CrAl4 [I4/m], spins ferromagnetic / GGA-PBEsol / elastic constant C13 101.8 GPa / elastic constant C33 143.7 GPa / elastic constant C44 65.64 GPa / highest spin moment of any atom 0.459 μB / Poisson's ratio (Voigt–Reuss–Hill average) 0.389 / longitudinal sound velocity v_l (polycrystalline) 6.495 km/s
rhombohedral Cd4HgSTe4 [R3m] / r²SCAN / elastic constant C13 29.08 GPa / elastic constant C33 71.25 GPa / elastic constant C44 12.31 GPa / Poisson's ratio (Voigt–Reuss–Hill average) 0.350 / longitudinal sound velocity v_l (polycrystalline) 3.215 km/s / transverse wave speed c_T in a polycrystalline solid 1.545 km/s
tetragonal V3NbFe2 [P4/mmm] / GGA-PBEsol / elastic constant C13 192.4 GPa / elastic constant C33 232.3 GPa / elastic constant C44 51.52 GPa / highest spin moment of any atom 0.942 μB / Poisson's ratio (Voigt–Reuss–Hill average) 0.417 / longitudinal sound velocity v_l (polycrystalline) 5.771 km/s
Cs5AuAs2 [R-3m] / GGA-PBEsol / elastic constant C13 5.73 GPa / elastic constant C33 40.37 GPa / elastic constant C44 3.87 GPa / Poisson's ratio (Voigt–Reuss–Hill average) 0.326 / longitudinal sound velocity v_l (polycrystalline) 2.179 km/s / transverse wave speed c_T in a polycrystalline solid 1.107 km/s
tetragonal Cd5SeTe4 [I-4m2] / r²SCAN / elastic constant C13 36.56 GPa / elastic constant C33 52.54 GPa / elastic constant C44 20.02 GPa / Poisson's ratio (Voigt–Reuss–Hill average) 0.349 / longitudinal sound velocity v_l (polycrystalline) 3.295 km/s / transverse wave speed c_T in a polycrystalline solid 1.588 km/s
V2AuAl [I4/mmm], on the lattice of Ta2AuAl / GGA-PBEsol / elastic constant C13 53.91 GPa / elastic constant C33 160.8 GPa / elastic constant C44 74.10 GPa / Poisson's ratio (Voigt–Reuss–Hill average) 0.274
TaCr2AlC2 [P63/mmc] / GGA-PBEsol / elastic constant C13 132.4 GPa / elastic constant C33 362.1 GPa / elastic constant C44 122.5 GPa / highest spin moment of any atom 1.015 μB / Poisson's ratio (Voigt–Reuss–Hill average) 0.229 / longitudinal sound velocity v_l (polycrystalline) 6.468 km/s
UPtP2 [P4/nmm] / GGA-PBEsol / elastic constant C13 105.0 GPa / elastic constant C33 228.6 GPa / elastic constant C44 51.95 GPa / highest spin moment of any atom 0.597 μB / Poisson's ratio (Voigt–Reuss–Hill average) 0.347
trigonal Zr3CrIn2C2 [P3m1] / GGA-PBEsol / elastic constant C13 67.21 GPa / elastic constant C33 225.1 GPa / elastic constant C44 82.27 GPa / highest spin moment of any atom 1.557 μB / Poisson's ratio (Voigt–Reuss–Hill average) 0.227 / longitudinal sound velocity v_l (polycrystalline) 5.742 km/s
InSnO3 [P-31m] / r²SCAN / elastic constant C13 58.77 GPa / elastic constant C33 120.4 GPa / elastic constant C44 17.63 GPa / Poisson's ratio (Voigt–Reuss–Hill average) 0.348 / longitudinal sound velocity v_l (polycrystalline) 4.959 km/s / transverse wave speed c_T in a polycrystalline solid 2.396 km/s
Mn2Rh3Ge [P63/mmc] / GGA-PBEsol (remark: not the ground state) / elastic constant C13 125.4 GPa / elastic constant C33 322.5 GPa / elastic constant C44 36.97 GPa / highest spin moment of any atom 3.943 μB / Poisson's ratio (Voigt–Reuss–Hill average) 0.352 / longitudinal sound velocity v_l (polycrystalline) 5.287 km/s
trigonal Cs2La2SSe3 [P3m1] / GGA-PBEsol / elastic constant C13 22.16 GPa / elastic constant C33 60.33 GPa / elastic constant C44 19.14 GPa / Poisson's ratio (Voigt–Reuss–Hill average) 0.273 / longitudinal sound velocity v_l (polycrystalline) 3.506 km/s / transverse wave speed c_T in a polycrystalline solid 1.960 km/s
tetragonal Hf2VRu [P4/mmm], in the unit cell of Hf2TaRu / GGA-PBEsol / elastic constant C13 84.71 GPa / elastic constant C33 175.2 GPa / elastic constant C44 68.58 GPa / Poisson's ratio (Voigt–Reuss–Hill average) 0.281 / longitudinal sound velocity v_l (polycrystalline) 4.296 km/s / transverse wave speed c_T in a polycrystalline solid 2.372 km/s
trigonal CsRbPdSi2 [P3m1] / GGA-PBEsol / elastic constant C13 2.62 GPa / elastic constant C33 159.7 GPa / elastic constant C44 1.24 GPa / Poisson's ratio (Voigt–Reuss–Hill average) 0.321
trigonal Ge2MgSSe2 [P-3m1] / r²SCAN / elastic constant C13 42.04 GPa / elastic constant C33 109.5 GPa / elastic constant C44 48.64 GPa / Poisson's ratio (Voigt–Reuss–Hill average) 0.235 / longitudinal sound velocity v_l (polycrystalline) 5.082 km/s / transverse wave speed c_T in a polycrystalline solid 2.990 km/s
rhombohedral YAl3O6 [R-3] / r²SCAN / elastic constant C13 68.34 GPa / elastic constant C33 325.6 GPa / elastic constant C44 75.03 GPa / Poisson's ratio (Voigt–Reuss–Hill average) 0.254 / longitudinal sound velocity v_l (polycrystalline) 8.941 km/s / transverse wave speed c_T in a polycrystalline solid 5.136 km/s
rhombohedral BeCd6Se7 [R3] / GGA-PBEsol / elastic constant C13 38.28 GPa / elastic constant C33 91.99 GPa / elastic constant C44 16.29 GPa / Poisson's ratio (Voigt–Reuss–Hill average) 0.349 / longitudinal sound velocity v_l (polycrystalline) 3.779 km/s / transverse wave speed c_T in a polycrystalline solid 1.821 km/s
Hg2NCl [P63/mmc] / GGA-PBEsol / elastic constant C13 48.01 GPa / elastic constant C33 96.75 GPa / elastic constant C44 6.83 GPa / Poisson's ratio (Voigt–Reuss–Hill average) 0.422 / longitudinal sound velocity v_l (polycrystalline) 3.188 km/s / transverse wave speed c_T in a polycrystalline solid 1.171 km/s
Hf2C [P-3m1] / GGA-PBEsol / elastic constant C13 63.04 GPa / elastic constant C33 274.7 GPa / elastic constant C44 33.08 GPa / Poisson's ratio (Voigt–Reuss–Hill average) 0.288 / longitudinal sound velocity v_l (polycrystalline) 4.296 km/s / transverse wave speed c_T in a polycrystalline solid 2.343 km/s
tetragonal Ir2CoAl4 [P4/mmm] / r²SCAN / elastic constant C13 139.8 GPa / elastic constant C33 257.2 GPa / elastic constant C44 86.79 GPa / highest spin moment of any atom 0.929 μB / Poisson's ratio (Voigt–Reuss–Hill average) 0.315 / longitudinal sound velocity v_l (polycrystalline) 5.518 km/s
rhombohedral C5P4 [R3c] / r2SCAN+D3(BJ) / elastic constant C13 2.82 GPa / elastic constant C33 16.88 GPa / elastic constant C44 4.89 GPa / Poisson's ratio (Voigt–Reuss–Hill average) 0.256
hexagonal NbAg2 [P6/mmm] / BLYP / elastic constant C13 48.05 GPa / elastic constant C44 24.52 GPa / Poisson's ratio (Voigt–Reuss–Hill average) 0.324 / longitudinal sound velocity v_l (polycrystalline) 4.380 km/s / transverse wave speed c_T in a polycrystalline solid 2.233 km/s / θ_D from elastic constants 282.2 K
tetragonal RuSn2 [P4/mmm] / r²SCAN / elastic constant C13 54.43 GPa / elastic constant C33 241.7 GPa / elastic constant C44 42.25 GPa / Poisson's ratio (Voigt–Reuss–Hill average) 0.290 / longitudinal sound velocity v_l (polycrystalline) 4.459 km/s / transverse wave speed c_T in a polycrystalline solid 2.425 km/s
trigonal InPbIO6 [P312] / GGA-PBEsol / elastic constant C13 55.88 GPa / elastic constant C33 92.83 GPa / elastic constant C44 37.08 GPa / Poisson's ratio (Voigt–Reuss–Hill average) 0.325 / longitudinal sound velocity v_l (polycrystalline) 4.551 km/s / transverse wave speed c_T in a polycrystalline solid 2.315 km/s